Computed values

Q: What does r²SCAN give for Sn4Ga (#12)?
A: The reflectance (450 nm) is 86 %, the reflectance (550 nm) is 87 %, the reflectance (633 nm) is 87 % and the reflectance (650 nm) is 87 %.

Q: What does r²SCAN give for CuPtGaO4 (Imma)?
A: The nearest neighbours (Ga–O) is 1.99 Å, the nearest neighbours (Cu–O) is 2.04 Å and the nearest neighbours (Pt–O) is 2.05 Å.